Calculated properties

According to r2SCAN, O vacancy decorated with 2 F atoms near the amorphous SiO2/amorphous InGaZnO4 interface (2.2 angstroms inside the InGaZnO4 (amorphous) from interface 2) (remark: one site in one model; not checked against measurements) has a binding energy of 2 F relative to free atoms (positive = bound), in charge state 0 before and after of 9.55 eV.
According to r2SCAN on HSE06 geometries, a vacancy of O next to a vacancy of Zr in monoclinic ZrO2 in P21/c (charge -1, spin 1/2, on the O site with 3 Zr at a mean 2.09 Å, about C1 symmetry, nucleus: Zr with 7 O at 2.02 to 2.29 Å, 2.15 Å from the atom with the most spin) (remark: this charge is never the stable one; the isotropic part lacks core polarization; in a test radical the isotropic part was over 25% off the all-electron value) has a b(⁹¹Zr) (axial hf coupling, A∥ = a + 2b) of 0.79 MHz.
According to HSE06 + a hydrogenic model with r2SCAN's band mass, Hf replacing Sb in rhombohedral antimony telluride (remark: an unsure finite-size correction; spin-orbit coupling matters here, and is left out; less sure for a partly filled d or f shell; this method missed its lab check) has a (+1/0) level relative to the valence band maximum of 0.43 eV and a donor ionization energy (+1/0) of 0.00 eV.
At the r2SCAN level, interstitial Au in wurtzite GaN in P63mc shows a Bader charge on Au for defect charge state q = +1 of 0.09 e and a Bader charge on Au for defect charge state q = 0 of 0.04 e.
At the CCSD(T)//ωB97X-D3(BJ) level, the gas-phase electron-impact dissociative ionization MoCl4(NH2) + e⁻ → Cl⁺ + MoCl3(NH2) + 2e⁻ (remark: not checked against measurements; some of this molecule's thresholds have a large triples correction) shows a minimum energy thermochemically required for the reaction at 0 K of 15.41 eV.
According to ωB97M-V//r2SCAN+rVV10, the reaction Ga* + 3 F* + 3 HCl(g) → GaCl3(g) + 3 HF(g) at the added Ga atom (originally bonded to 6 F) on GaF3(01-12) slab with one more GaF3 unit (surface area of 2.01 nm² per cell) (remark: r2SCAN+rVV10 missed its lab check on which materials etch) has an energy of the overall reaction per atom removed of 1.61 eV.
According to scalar-relativistic r2SCAN, an isolated As⁰–Mo⁰ atom pair (lowest state identified, negative values mean the molybdenum end is negative) has a μ at 2.2 Å separation of 3.30 D.
At the PBEsol on HSE06 geometries level, a Si dangling bond (backed by two Si and one Ge) (charge -1; 0.1 Å into the Si0.75Ge0.25 from the Si0.75Ge0.25/SiO2 interface at the channel's upper face; nearest its centre are Si at 0.0 Å, Si at 2.4 Å and Si at 2.4 Å) in a stack of HfO2/SiO2 on Si0.75Ge0.25(001) strained to Si (remark: atoms' shifts narrowly missed their lab check; one small model of the interface; the alloy is an ordered stand-in) shows an initial-state O 1s BE shift due to the defect for the atom with the lower of 2 distinct values 4.3 Å from its center of -0.28 eV, an initial-state O 1s BE shift due to the defect for the atom with the higher of 2 distinct values 4.3 Å from its center of -0.20 eV and a defect-induced Si 2p XPS binding energy shift in the initial-state approximation, averaged over 2 atoms located 4.3 Å from the center of the defect of -0.27 eV.
At the PBE0-D3(BJ) level, the gas-phase reaction BF3(thf) → BF3 + THF (thf: tetrahydrofuran) (remark: this method missed its lab check) shows a reaction enthalpy for bond cleavage at 298 K of 65.7 kJ/mol and an entropy of reaction at 298 K and 1 bar of 164 J/(mol K).
At the RPBE + defect scattering theory level, Ge on V's site in VSi2 in P6222 (remark: not checked against measurements; only the initial slope, as a whole at.% may add far less) shows a direction-averaged residual resistivity per atomic percent in the dilute limit of 67.8 μΩ cm per at.%.
At the PBEsol + defect scattering theory level, Ir vacancy in Al3Ir in P63/mmc (remark: not checked against measurements; the lattice has imaginary phonons in one or more functionals) shows a direction-averaged residual resistivity per atomic percent in the dilute limit of 31.9 μΩ cm per at.%.
According to transition-state theory on r2SCAN+rVV10, the reaction HfCp(NMe2)3 → C11H22HfN3* + H* (by C-H scission; HfCp(NMe2)3 = (cyclopentadienyl)tris(dimethylamido)hafnium) at a full inhibitor layer of 3-hexyne (bound by hexyne → C6H9* + ½ H2; 3.4 per nm²) on clean W(110) (1.48 nm² slab cell, gas phase at 10 Pa) (remark: not checked against measurements; a product has no bond to the surface, and might desorb; with estimated vibrations) has a log10(k_−1/s⁻¹) for the reverse step at 250 °C of -1.9.
According to B3LYP-D4/C-PCM, the second intermediate in the aqueous cleavage of the Si-O bond of Si(OSi(OH)3)2F-OSi(OH)3 (a cluster model of SiO2) by acid hydrolysis with H3O⁺ (3 further explicit waters, etchant at 1 mol/L, associative path; at this point: adduct) has a Si–O distance to the leaving group of 1.902 Å.
At the HSE06 on r2SCAN geometries level, an O atom (bonded to 2 Ga and 1 Zn; 3.08 Å from the defect) at an O vacancy holding one H (charge -1; as H on metal; the missing O was bonded to 1 In, 2 Ga and 1 Zn; nearest metals Ga at 1.7 Å, Ga at 1.7 Å, Zn at 1.9 Å, In at 2.6 Å and Ga at 3.2 Å) in amorphous mixed oxide of indium, gallium and zinc in the atomic proportions 1:3:6 (remark: such values missed their lab check; a learned potential made the glass; metals trap two of the electrons, and in HSE06 such forms are almost never as stable as charge +1) shows a ¹⁷O quadrupole coupling constant (C_Q) of 4.25 MHz.
At the rev-vdW-DF2 on r2SCAN+rVV10 geometries level, Ti adatom on a free-standing GaSe monolayer containing a single top-layer Se vacancy (remark: not checked against measurements; may not be converged; leaving the opening costs more; a lower state that displaces an atom of the sheet isn't counted) shows a trans-sheet penetration energy barrier measured from the deepest adsorption or binding site of 1.89 eV.
According to RPBE//rev-vdW-DF2, MoOF3* → MoF3* + O* on Mo(321) has an activation energy from the adsorbed reactant of 0.42 eV.
According to LAK on r2SCAN+rVV10 geometries, 2H-MoSe2 (P63/mmc) with 12.5% of the Mo atoms replaced by Ta (2.0×10²¹ cm⁻³) (non-SOC calculation, bulk layered phase, ordered array of charge-neutral dopants, undoped lattice constants from r2SCAN+rVV10) (remark: the same calculation in HSE06 missed its lab check; the sampled k-points may miss some valleys) has a m*_opt (undoped host + jellium, same hole concentration) of 1.07 m_e and an unscreened plasma energy of the pristine host with as many holes and a uniform compensating background charge of 1.61 eV.
At the HSE06 level, an O vacancy in a TiN(001)/amorphous ZrO2/TiN(001) stack (distance to the outermost electrode plane 7.9 Å, interface 1, in am-ZrO2, coordination 4 Zr, sheet density 8.6×10¹³ cm⁻²) (remark: one site in one model; only metastable here; includes a wider rearrangement of the stack; a lone defect's would differ; far spins add noise; not checked against measurements) shows a formation energy with EF at the electrode Fermi level, relative to O2 molecules of 5.47 eV, an E_scav(O), this site → interstitial in the electrode interior (negative = exothermic) of 7.04 eV and a gettering energy of this site's O at pre-existing N vacancies in the electrode (negative = favorable) of 1.45 eV.
At the r2SCAN+rVV10//rev-vdW-DF2 level, the reaction 1/2 [RhCl3]2(g) + 4 AlI3(g) → RhAl(s) + 3 AlClI2(g) + 3 I2(g) (remark: this method missed its lab check, putting depositions too far uphill) shows an electronic energy of reaction of -1.06 eV, a reaction free energy ΔG(T = 200 °C, pi = 1 bar for each gas) of -1.89 eV, a reaction free energy ΔG(T = 300 °C, pi = 1 bar for each gas) of -2.05 eV and a reaction free energy ΔG(T = 400 °C, pi = 1 bar for each gas) of -2.22 eV.
At the rev-vdW-DF2 level, H2S adsorbate on the clean (111) surface of platinum (non-dissociative adsorption, θ = 0.94 nm⁻²) shows a minimum S-Pt distance between adsorbate S and surface Pt of 2.31 Å.
According to ωB97M-V//ωB97X-D3(BJ), gaseous MoCp(allyl)(CO) (name: (allyl)(carbonyl)(cyclopentadienyl)molybdenum) (remark: a ground state's spin is unsure) has a Mo 4d component of the MO emptied upon vertical ionization of 73 %, a C 2p component of the MO emptied upon vertical ionization of 14 %, an O 2p component of the MO emptied upon vertical ionization of 7 % and a r.m.s. radius of the orbital that loses an electron on vertical ionisation of 1.6 Å.
According to PBEsol, Ta replacing Sc in L12 scandium trialuminide (remark: not checked against measurements) has a ΔEf at a hydrostatic volume change ΔV/V0 = -1.5% of -58 meV, a ΔEf at a hydrostatic volume change ΔV/V0 = +1.5% of 58 meV, a formation energy shift under -2% in-plane biaxial strain on (001) of -134 meV, a formation energy shift under +2% in-plane biaxial strain on (001) of 108 meV, a ΔE^f (σ ∥ [100], ε = -1%) of -27 meV and a ΔE^f (σ ∥ [100], ε = +1%) of 22 meV.
At the LAK on r2SCAN geometries level, an In atom (bonded to 6 O; 2.11 Å from the defect) at an O vacancy (charge +2; the missing O was bonded to 3 In and 1 Ga; nearest metals Ga at 1.6 Å, In at 2.1 Å, In at 2.5 Å, In at 2.8 Å and In at 3.3 Å) in amorphous mixed oxide of indium, gallium and zinc in the atomic proportions 4:1:1 (remark: such values missed their lab check, which had only other elements; a learned potential made the glass) shows a C_Q(¹¹⁵In) of -113 MHz.
At the r2SCAN level, an O atom (bonded to 2 In and 1 Ga; 3.78 Å from the defect) at an O vacancy holding two H (charge +2; as one H on metal and a hydroxyl; the missing O was bonded to 3 In and 1 Zn; nearest metals In at 1.9 Å, In at 2.3 Å, Zn at 2.6 Å, In at 2.8 Å and In at 3.4 Å) in amorphous mixed oxide of indium, gallium and zinc in the atomic proportions 10:1:1 (remark: such values missed their lab check; a learned potential made the glass) shows a ¹⁷O quadrupole coupling constant (C_Q) of 4.66 MHz and an EFG asymmetry parameter η of 0.22.
At the LAK on r2SCAN geometries level, an H atom (neighbours Zn at 1.75 Å (which has 5 O); nearest O at 2.28 and 2.49 Å) with the most spin in its sphere at interstitial H (charge 0; as H on metal; nearest metals Zn at 1.7 Å, Zn at 2.3 Å, In at 2.7 Å, Ga at 2.7 Å and Zn at 3.0 Å) in amorphous mixed oxide of indium, gallium and zinc in the atomic proportions 1:1:2 (remark: a learned potential made the glass; this form is never the stable one in HSE06) shows a ¹H isotropic hyperfine parameter a of 992 MHz, a ¹H hyperfine coupling tensor principal component (smallest in magnitude) of 989 MHz, a ¹H hyperfine coupling tensor principal component (intermediate in magnitude) of 992 MHz and a principal hyperfine parameter Aii of ¹H (largest in magnitude) of 994 MHz.
At the r2SCAN+rVV10 level, the etch reaction AgCl(s) + HNMe2(g) → Ag(NMe2)(g) + HCl(g) of AgCl bulk in Fm-3m shows an energy of the overall reaction per atom removed of 4.14 eV.
According to r2SCAN, Au2Pb in Fd-3m (r2SCAN structure) has a ballistic conductance per unit area across the (001) plane of 0.169 ×10¹⁵ S/m², a ballistic conductance per unit area across the (110) plane of 0.178 ×10¹⁵ S/m² and a ballistic conductance per unit area across the (111) plane of 0.180 ×10¹⁵ S/m².
According to r2SCAN, the exchange of a host Hf atom with a neighboring Hf vacancy in dihafnium silicide in I4/mcm (jump vector (0.19, -0.19, -0.5) in fractional coordinates, jump length 3.11 Å) (remark: not checked against measurements) has a saddle-point energy relative to the initial state of 1.93 eV.
According to LC-ωPBE-D3(BJ)/SMD//B3LYP-D4 with no outer waters, the reaction of [Ge(HO2)2(OH)4]²⁻ with H2O2 in water to give [Ge(HO2)3(OH)3]²⁻ and H2O (ligand, in any protonation state: peroxide) (remark: not checked against measurements, and ωB97M-V/SMD's mean absolute error on binding constants is 8.1 log units) has a decimal logarithm of the equilibrium constant K at 25 °C of 0.8.
According to HSE06-D3(BJ)//r2SCAN+rVV10 with a ωB97M-V cluster correction, the reaction SiHCl* → Si* + HCl(g) (elimination from an adsorbed fragment; the group's Cl leaves with one of its own H atoms) bridging the two atoms of one dimer (Si and Si) on H-terminated Si(001)-(2×1) except at the reaction site (A = 2.36 nm² per surface cell) (remark: not checked against measurements) has a reaction energy including product desorption of 2.44 eV, a ΔEr to the adsorbed product state, prior to desorption of 2.28 eV and an energy needed to release the adsorbed product into the gas phase of 0.16 eV.
At the r2SCAN level, Pd_Re at the (0001) I2 stacking fault in rhenium in P6_3/mmc (remark: this method missed its lab check) shows a Δγ per 1% of sites (dilute random solution estimate) of 14.0 mJ/m².
At the r2SCAN level, interstitial N at the Σ3 (111)[1-10] symmetric tilt grain boundary in CsCl-type NiAl (solute coverage of 1.76 nm⁻²) (remark: not checked against measurements) shows a lowest segregation energy relative to the same kind of site in bulk NiAl (negative if bound) of -1.22 eV.